With DFT (PBE), we obtain for SnSi2O6 (C2, no. 5) a max. Γ phonon freq. (computed cell) of 1057 1/cm and an energy relative to the composition-weighted average of SiO2 and SnO2 in their P3121 forms of 11.66 meV/atom. Calculations on alumotantite (TaAlO4) with DFT (PBE) (remark: doubtful: it includes the strain energy of another functional's geometry) yield an E_form of -2.93 eV per atom. With HSE06@PBE, we obtain for gallium aluminum nitride (GaAlN2) (P3m1, no. 156) a calculated largest gap near E_F of 4.225 eV and a calculated highest occupied to lowest unoccupied eigenvalue gap of 4.225 eV. With r2SCAN+D4, we obtain for a (100) slab of gallium aluminum antimonide (GaAl4Sb5) (Imm2, no. 44) (8.7 Å film) (remark: doubtful: it includes the strain energy of another functional's geometry) a surface energy of 0.72 J m-2. With DFT (PBEsol), we obtain for lead cadmium selenide (PbCdSe2) (R-3m, no. 166) a V/N of 25.1 Å^3/atom. Calculations on a neutral Sn-on-Se antisite (next to 3 Sn) in SnZrS2Se2 (P3m1) (24-atom cell, from the pure elements) with rVV10 yield a defect formation enthalpy ΔH_f of 1.18 eV. With DFT-LDA, we obtain for In_Mg in wurtzite MgTe (1 in 18) (remark: doubtful) a total spin moment per cell of 0.449 μB and a max. atomic spin moment m_s of 0.069 μB. Calculations on BiAs3Al4O12 (R3m, no. 160) with DFT (PBE) yield a V/N of 11.6 Å^3/atom.